Formula  Case  Functional  Remark  Result
freestanding (001)-oriented HfO₂ thin film 6 cation layers thick, cut from the ferroelectric orthorhombic Pca2_1 phase  polar c axis, 1 HCl adsorbed on each surface per 26 Å² cell, surfaces labeled by the as-cut polarization  r2SCAN+rVV10  not checked against measurements; the film left that phase as it relaxed, and what it became depends on the search  expansion (+) or contraction (−) of the 1–2 cation layer spacing relative to bulk (numbering starts at the face the polarization points toward) 3.3 %; expansion (+) or contraction (−) of the 2–3 cation layer spacing relative to bulk (numbering starts at the face the polarization points toward) 2.8 %; expansion (+) or contraction (−) of the 3–4 cation layer spacing relative to bulk (numbering starts at the face the polarization points toward) 2.7 %; expansion (+) or contraction (−) of the 4–5 cation layer spacing relative to bulk (numbering starts at the face the polarization points toward) 2.5 %; expansion (+) or contraction (−) of the 5–6 cation layer spacing relative to bulk (numbering starts at the face the polarization points toward) 1.0 %
freestanding (1̄01)-oriented monoclinic Hf₀.₅Zr₀.₅O₂ (P21/c) thin film with a thickness of 8 cation layers  Hf and Zr ordered on alternate planes, bare 1×2 slab  r2SCAN+rVV10  this method missed its lab check  bulk-referenced out-of-plane strain between cation planes 1 and 2 (labeled from the surface, two-face average) -12.4 %; bulk-referenced out-of-plane strain between cation planes 2 and 3 (labeled from the surface, two-face average) -5.6 %; bulk-referenced out-of-plane strain between cation planes 3 and 4 (labeled from the surface, two-face average) 1.6 %; bulk-referenced out-of-plane strain between cation planes 4 and 5 (labeled from the surface, two-face average) -3.5 %